Q: What does HSE give for a C vacancy with added H near the interface of nitrided SiO2 on the polar faces of 4H-SiC (3.8 Å inside 4H-SiC at interface 1 with nitrided SiO$_2$ (Si face, (0001))) (remark: one site in one model; the passivant doesn't stay bonded at the defect; the defect moves or rebonds away from this site; this method missed its lab check)?
A: The 0/-1 CTL referenced to the 4H-SiC VBM is 2.38 eV.

Q: What does TASK give for an extra carbon atom in an interstitial position near the Al$_2$O$_3$/SiC(0001) boundary (4H polytype) (4.0 Å into a-Al$_2$O$_3$ from interface 2 (C-face 4H-SiC(000$\bar{1}$)/Al$_2$O$_3$), coordinated by 1 Al and 2 O in charge state +2, by 5 Al in charge state -4) (remark: one site in one model; a metastable level in HSE06; includes a wider rearrangement of the stack; not converged with the cell's size; its depth differs with its charge; the same calculation in HSE06 missed its lab check)?
A: The -1/-2 CTL referenced to the 4H-SiC VBM is 1.16 eV and the -2/-3 CTL referenced to the 4H-SiC VBM is 1.76 eV.